Simulation summary

Crystal & System & Theory & Remark & Energy of the oxygen vacancy filling reaction with half a molecule of F2 (defect charge 0 unfilled and +1 filled, Fermi level at the conduction band minimum, negative if favoured) [eV] & Energy of the oxygen vacancy filling reaction with half a molecule of F2 (defect charge +2 unfilled and +1 filled, Fermi level at the conduction band minimum, negative if favoured) [eV] \\
\hline
F_O in a-InGaZnO4 (cooling rate 3 K/ps) & on O site, pre-defect bond distances to Zn/In/In = 1.99/2.03/2.05 Å & HSE06 (relaxed in HSE06) & a learned potential made the glass; not checked against measurements; one site in one model & -3.74 & -4.67 \\